Computed values

## PbSn$_4$Te$_5$(1 1 0) (space group No. 139), d$_{slab}$ = 12.9 Å
RPBE results
surface energy: 0.05 J/m²